Computed values

[PET-MAD] ZrPtSn (F-43m, #216), temperature: 1600: difference between the largest and the smallest expansion along the cell's axes, from 300 K to 1600 K, in dynamics under a universal potential = 0.0 10⁻⁶/K